Simulation summary

1. BCl3 on AlN(0001), top Al atoms three-quarters NH2-terminated and one-quarter NH3-terminated, intact molecule, surface coverage 1.00 nm^-2: rev-vdW-DF2//r2SCAN+rVV10 (remark: not checked against measurements; the slab has an unscreened polarization field) adsorption energy (negative if bound) -0.80 eV
2. Mo(CH2CHCH2)4(ads) on Mo(110): rev-vdW-DF2 (remark: this method missed its lab check) adsorption energy (negative if bound) -2.42 eV, formation energy (against Mo(s), CH4(g) and H2(g)) 11.02 eV
3. CF adsorbed on the clean NiAl(110) surface, intact molecule, surface coverage 1.08 nm^-2: vdW-DF2 (remark: the same calculation in r2SCAN+rVV10 missed its lab check; at best metastable, as a reacted form is lower in r2SCAN+rVV10) adsorption energy (negative if bound) -3.37 eV
4. atomic F adsorbed on α-cristobalite SiO2(101) with 4.9 OCH3 per nm², coverage of 0.61 nm⁻²: r2SCAN+rVV10 (remark: not checked against measurements; distant slab atoms move, so it may depend on the cell's size; at best metastable, as a reacted form is lower in r2SCAN+rVV10) adsorption energy (negative if bound) -1.44 eV, adsorption energy (against half a free F2 molecule) -0.58 eV
5. GaMe3 adsorbed on bare β-Ga2O3(010), intact molecule, surface coverage 0.73 nm^-2: HSE06-D3//r2SCAN+rVV10 (remark: not checked against measurements; the surface is metastable, as it has a lower form; at best metastable, as a reacted form is lower in r2SCAN+rVV10) adsorption energy (negative if bound) -1.46 eV
6. NH3 on the fluorinated anatase TiO2(101) surface, terminal F 5.2 nm⁻², bridging F 5.2 nm⁻², intact molecule, surface coverage 0.86 nm^-2: r2SCAN+rVV10 (remark: not checked against measurements) adsorption energy (negative if bound) -0.77 eV
7. SiCl3I* on Si-terminated C54-TiSi2(111): rev-vdW-DF2 (remark: this method missed its lab check) adsorption energy (negative if bound) -0.46 eV, formation energy (against HCl(g), SiH4(g), HI(g) and H2(g)) -3.46 eV
8. cyclo[CH(SiCl3)CHCHCHCH]* on Si-terminated RhSi(011) (MnP structure, b < a < c): r2SCAN+rVV10//rev-vdW-DF2 (remark: the same calculation in rev-vdW-DF2 missed its lab check) adsorption energy (negative if bound) -1.96 eV, formation energy (against HCl(g), SiH4(g), CH4(g) and H2(g)) 2.12 eV
9. SiI3N(C(CH3)(NCH3))(CH3) adsorbed on Ru/Si-terminated CsCl-type RuSi(110): rev-vdW-DF2 (remark: this method missed its lab check; a lower, chelated state may have been missed) adsorption energy (negative if bound) -1.16 eV, formation energy (against CH4(g), NH3(g), SiH4(g), HI(g) and H2(g)) 0.66 eV
10. adsorbed H2O on β-phase Mo2N(001) with a mixed Mo–N termination: rev-vdW-DF2 (remark: this method missed its lab check) adsorption energy (negative if bound) -0.82 eV
11. AsH3 on Ru(0001) with one hcp-hollow O per four surface Ru atoms in a (2×2) arrangement, intact molecule, surface coverage 0.99 nm^-2: vdW-DF2 (remark: not checked against measurements; at best metastable, as a reacted form is lower in r2SCAN+rVV10) adsorption energy (negative if bound) -0.93 eV
12. adsorbed SF4 on a fluorinated α-Al2O3 (0001) surface carrying 15.3 bridging F atoms per nm², intact molecule, surface coverage 0.73 nm^-2: HSE06-D3//r2SCAN+rVV10 (remark: not checked against measurements) adsorption energy (negative if bound) -0.27 eV
13. ZrCp(NMe2)3 adsorbed on fluorinated monoclinic HfO2(001), with 7.6 bridging F per nm², intact molecule, surface coverage 0.95 nm^-2: ωB97M-V//r2SCAN+rVV10 (remark: not checked against measurements; one of several forms of this termination; the surface is metastable, as it has a lower form) adsorption energy (negative if bound) -2.88 eV
14. CF adsorbed on the clean Co(0001) surface, intact molecule, surface coverage 1.19 nm^-2: vdW-DF2 (remark: the same calculation in r2SCAN+rVV10 missed its lab check) adsorption energy (negative if bound) -3.88 eV
15. H2 adsorbate on dimerized Si0.5Ge0.5(100), 2×1 reconstruction, every dimer atom carrying exactly one H, intact molecule, surface coverage 0.82 nm^-2: RPBE-D3//r2SCAN+rVV10 (remark: not checked against measurements; has an imaginary mode, so may not be a minimum; one random arrangement of the alloy) adsorption energy (negative if bound) -0.07 eV
16. trisilylamine adsorbed on hydroxylated monoclinic ZrO2(-111), with 4.5 bridging OH per nm², intact molecule, surface coverage 0.75 nm^-2: r2SCAN+rVV10 (remark: not checked against measurements) adsorption energy (negative if bound) -1.45 eV
17. C2H4 adsorbed on the clean Cu(111) surface, intact molecule, surface coverage 1.14 nm^-2: rev-vdW-DF2 (remark: the same calculation in r2SCAN+rVV10 missed its lab check) adsorption energy (negative if bound) -0.43 eV
18. SiH2(NEt2)2 adsorbed on TiN(111), with a full layer of O in the places of the next N, and H on one O in three, intact molecule, surface coverage 0.62 nm^-2: r2SCAN+rVV10 (remark: not checked against measurements; an idealized termination; at best metastable, as a reacted form is lower in r2SCAN+rVV10) adsorption energy (negative if bound) -1.13 eV
19. hexafluoroacetylacetone (enol) adsorbed on 4H-SiC(0001), with one H on each top Si atom, intact molecule, surface coverage 1.02 nm^-2: rev-vdW-DF2//r2SCAN+rVV10 (remark: not checked against measurements) adsorption energy (negative if bound) -0.39 eV
20. HCl on Ge(111) terminated by one Cl atom per surface Ge atom, intact molecule, surface coverage 0.80 nm^-2: ωB97M-V//r2SCAN+rVV10 (remark: not checked against measurements) adsorption energy (negative if bound) -0.15 eV
21. SiH2I2 on defective single-layer MoS2 (unsupported), with 1 in 16 S sites of the top S layer vacant, intact molecule, surface coverage 0.72 nm^-2: RPBE-D3//r2SCAN+rVV10 (remark: not checked against measurements) adsorption energy (negative if bound) -0.61 eV
22. HI on Si(111) terminated by one H atom per surface Si atom, intact molecule, surface coverage 0.87 nm^-2: HSE06-D3//r2SCAN+rVV10 (remark: not checked against measurements) adsorption energy (negative if bound) -0.23 eV
23. Rh(acac)(CO)2 adsorbed on Rh(111) precovered with 23.5 B per nm², 1.57 nm² cell, acac: acetylacetonate: rev-vdW-DF2 (remark: this method missed its lab check on clean surfaces; the surface itself rearranges; the layer has a lower arrangement that the search missed; the search may have missed a lower arrangement of the layer) adsorption energy (negative if bound) -3.80 eV, change in adsorption energy from the clean surface (positive if weaker) -0.53 eV
24. CF4 adsorbed on the clean Ir(111) surface, intact molecule, surface coverage 0.98 nm^-2: rev-vdW-DF2 (remark: the same calculation in r2SCAN+rVV10 missed its lab check) adsorption energy (negative if bound) -0.16 eV